Calculated properties

Calculations on Heusler Pd2ScAl [#225] (after r2SCAN structural relaxation) with r2SCAN+SOC + Boltzmann transport with a constant mean free path (remark: the same calculation in r2SCAN missed its lab check; the lattice has imaginary phonons at 295 K in one or more functionals) yield a 295 K ordinary Hall coeff. (low field, − for electrons, + for holes) of 1.19 ×10⁻¹⁰ m³/C.
With r2SCAN, we obtain for an In atom (bonded to 6 O; 2.60 Å from the defect) at interstitial H (charge -1; as a hydroxyl; nearest metals In at 2.5 Å, Zn at 2.5 Å, In at 2.6 Å, In at 2.6 Å and Zn at 2.7 Å) in amorphous InGaZnO_x (In/Ga/Zn molar ratio 2/1/1) (remark: not checked against measurements; a learned potential made the glass; metals trap two of the electrons, and in HSE06 such forms are almost never as stable as charge +1; without the cell's charged background, about 0.2 eV higher per unit of positive charge; with the core hole its sign may differ) an initial-state In 1s core-level shift (CLS) from the mean In binding energy in the defect-free film of -0.21 eV and an initial-state chemical shift of the In 1s XPS binding energy from the same atom's defect-free value of 0.10 eV.
With ωB97M-V/SMD//B3LYP-D4 with 12 explicit outer waters plus a DLPNO-CCSD(T) correction found without them, we obtain for the reaction [Zr(OH)5(H2O)]⁻(aq) ⇌ [Zr(OH)6]²⁻(aq) + H⁺(aq) (remark: the same calculation in ωB97M-V/SMD missed its lab check; the method's mean absolute error on like measurements is 1.9 log units) an acidity constant pK_a at 25 °C of 10.8.
Calculations on the point defect N_{i} in alpha-GaN (ground-state configuration in each charge state) with r2SCAN (remark: not checked against measurements) yield a relaxation volume of the defect with charge +1, electron chemical potential at the VBM of 13.1 Å^3, a defect relaxation volume in charge state +1 at E_F = E_CBM of 18.8 Å^3, a slope of defect formation energy vs. (001) biaxial tensile strain, charge state +1, Fermi level at VBM of -285 meV/%, a strain derivative of the defect formation energy for uniaxial stress along [100] (tensile strain positive), charge state +1, E_F at the VBM, minimum over defect orientations of -119 meV/% and a maximum strain derivative of the defect formation energy over orientations, uniaxial tension along [100], charge state +1, Fermi level at the VBM of -50 meV/%.
With r2SCAN+rVV10, we obtain for ZrO2 (polar orthorhombic, No. 29) doped with Y and Ta on 3.12% and 3.12% of the cation sites respectively (relaxed lattice parameters and positions (zero stress), one Zr30YTaO64 SQS, no configurational averaging) an average low-frequency dielectric constant at constant strain of 25.2, a clamped static relative permittivity along a (long axis) of 21.6, a strain-clamped static dielectric constant ε_bb of 27.2 and an ε_33^S (static, polar axis c) of 26.9.
With r2SCAN on PBEsol geometries, we obtain for randomly located oxygen interstitial defects (O_i) in NiSi [#62] (concentration of 12.0 per 100 host sites) (remark: a cell changed shape, which a film might not allow; not fully relaxed) an approximate relative contribution of nickel to the PDOS at E_F of 80 %, an approximate relative contribution of silicon to the PDOS at E_F of 16 % and an approximate relative contribution of oxygen to the PDOS at E_F of 4 %.
Calculations on H2Se adsorbed on α-cristobalite SiO2(101) with 4.9 single silanols per nm² (coverage 0.61 per nm², intact) with r2SCAN+rVV10 (remark: this method missed its lab check) yield a binding energy to the surface (negative if bound) of -0.40 eV.
With r2SCAN+rVV10, we obtain for Pca2_1 Hf0.5Zr0.5O2:(La,Al) with 6.25% La and 6.25% Al on the cation sublattice and 3.12% charge-compensating V_O on the O sublattice (zero stress, single Hf14Zr14La2Al2O62 SQS cell, homogeneous polarization switching with polar and spacer layers interchanged) (remark: the polar phase is strongly distorted; includes an atom's hop to another site) a mean anion–cation relative displacement of 0.453 Å and an effective charge per anion over the polarisation reversal path of -1.97 e.
Calculations on the MnP-type RhSi(011) slab with one Sn-for-Si substitution 4.2 Å from its Si-terminated surface (indexed with b < a < c) with BEEF-vdW on rescaled rev-vdW-DF2 geometries (remark: the same calculation in rev-vdW-DF2 missed its lab check on pure metals) yield an energy to substitute tin for silicon, with solid α-tin and solid silicon as reservoirs of 1.62 eV.
Calculations on the breaking of the Ga-O bond in [Ga(OH)3-OSi(OH)3]⁻ (a model cluster for gallium silicate) by HF in aqueous solution (with 3 extra explicit water molecules and 1 M etchant, route where the new group first attaches to the metal) with ωB97M-V/C-PCM//B3LYP-D4 (remark: this method missed its lab check; the change with temperature is unreliable; the metal has fewer neighbors than in many solids, so may react far more easily than its film; the metal may hold too few waters; ωB97M-V's barriers on metals are below measured ones; forms with a further bridge, which can be much lower, were left out) yield a base-10 logarithm of the per-bond Eyring rate in s⁻¹ at 80 °C and an etchant concentration of 1 mol L⁻¹ of 4.4.
Calculations on the aqueous cleavage of the Si-Si bond of Si(OSiH3)(SiH3)2-SiH3 (a cluster model of silicon under its native oxide) by HF2⁻ (3 further explicit waters, etchant at 1 mol/L, direct path with no adduct) with ωB97M-V/C-PCM//B3LYP-D4 (remark: this method missed its lab check) yield a relative Gibbs energy of the pre-reactive complex (25 °C, separated reactants as zero) of 40.7 kJ mol⁻¹, a ΔG‡ relative to separated reactants at 25 °C (TS1: Si–F forming, Si–Si breaking, H transfer) of 100.7 kJ mol⁻¹, an intermediate free energy referenced to the free reactants (bond broken, entering group bonded to the centre, 25 °C) of 78.5 kJ mol⁻¹ and a ΔG of the product complex vs. separated reactants (25 °C) of -86.3 kJ mol⁻¹.
Calculations on CH3NH2(a) → CH3(a) + NH2(a) on the tungsten (110) surface with RPBE//rev-vdW-DF2 (remark: not checked against measurements) yield a reaction energy E_rxn, non-interacting separate adsorbates of -0.97 eV.